Fe2Pd6Au [Fmmm], spins alternating (010) planes
functional: r2SCAN-L
remark: doubtful: it includes the strain energy of another functional's geometry
energy relative to the ferromagnetic start: 29.93 meV per Fe atom

Sc4C3 [I-43d, No. 220], -0.8% (110) biaxial strain
functional: r2SCAN-L
energy relative to the unstrained cell: 1.547 meV/atom
mean in-plane stress, positive in tension: -1.916 GPa

Ru2V2Ti2ZrHf [P-4m2, No. 115], same cell size and shape as HfZrTi2Mn2Ru2
functional: rVV10
density of states within about 0.2 eV of the Fermi level: 1.282 states/eV per atom
spin polarisation near the Fermi level: -19.41 %
largest spin moment on one atom: 0.974 μB

V6Ti2C4AsP3 [Cm, No. 8]
functional: GGA-PBEsol
formation energy: -0.85 eV per atom

Al3RuHf2 [P63/mmc, No. 194], ε = +3.6% along [11-20], all other strain components zero
functional: GGA-PBEsol
density of states within about 0.4 eV of the Fermi level: 0.776 states/eV per atom
energy relative to the unstrained cell: 15.49 meV/atom
uniaxial stress, positive in tension: 8.043 GPa

Ga2CoHf [Cmcm, No. 63]
functional: optB88-vdW
density of states within about 0.2 eV of the Fermi level: 0.461 states/eV per atom

Ag3Mo5 [C2/m, No. 12]
functional: LDA
density of states within about 0.2 eV of the Fermi level: 0.880 states/eV per atom

PtCrF6 [P-1, No. 2]
functional: GGA-PBEsol
formation energy: -1.83 eV per atom

PtRhMo2 [Cmmm, No. 65]
functional: SCAN+rVV10
density of states within about 0.2 eV of the Fermi level: 0.601 states/eV per atom
mean Fermi velocity: 5.282 10⁵ m/s

ZnPbS2 [I-42d, No. 122]
functional: r2SCAN0
calculated band gap: 2.78 eV

HgCd5STe5 [Pmm2, No. 25]
functional: r²SCAN
mean electron effective mass: 0.07 electron masses

CoRb3H6 [Fm-3m, No. 225], +2.4% (111) biaxial strain, out-of-plane dimension fixed
functional: SevenNet-l3i5 (machine-learned potential)
energy relative to the unstrained cell: 3.662 meV/atom
mean in-plane stress, positive in tension: 1.361 GPa

GaAl2PAs2 [Imm2, No. 44], sheared by +4.5% between the [100] and [001] axes
functional: GGA-PBEsol
mean distance to the nearest neighbour: 2.387 Å
shortest distance from Al to its first shell of neighbours: 2.369 Å
longest distance from Al to its first shell of neighbours: 2.468 Å

KAsH4 [C2, No. 5], same cell size and shape as RbAsH4
functional: WC
calculated smallest direct gap: 2.216 eV

AgGaClBr3 [P1]
functional: r²SCAN
shear modulus (Hill average): 3.45 GPa
Young's modulus (Hill average): 9.08 GPa
Poisson's ratio (Hill average): 0.314
longitudinal speed of sound in a polycrystal: 1.809 km/s
transverse speed of sound in a polycrystal: 0.942 km/s

antiperovskite SnCa3O
functional: SevenNet-l3i5 (machine-learned potential)
formation energy: -1.63 eV per atom